First-principles data

RhRuBa2Si2 [P-4m2]; DFT-PBEsol; incompressibility: 26 GPa
Ag2RbPS4 [I-42m]; DFT-PBEsol (remark: without LO-TO splitting); top zone-centre optical mode: 515 cm⁻¹
AlPdO2 [P63/mmc]; optPBE-vdW (remark: without LO-TO splitting); top zone-centre optical mode: 753 cm⁻¹
2H-NbS2, under biaxial strain of -2.4% in the (0001) plane; HSE06+D3(BJ); lowest optical-branch frequency at the BZ center (negative for an imaginary mode): 45.55 cm⁻¹
Bi2MgBa2 [Cmc21]; AM05; orientationally averaged effective hole mass (harmonic average): 0.173 m_0
ordered In0.4Ga0.2Al0.4N [Imm2]; DFT-HSE06; theoretical minimum direct energy gap: 2.305 eV
SnNi5Sb [P4/mmm]; DFT (LDA); DOS near EF (about ±0.2 eV): 0.498 states/eV per atom
ordered Sn0.25Ge0.5Si0.25O2 [P2/m]; DFT-r2SCAN; E_f: -2.02 eV per atom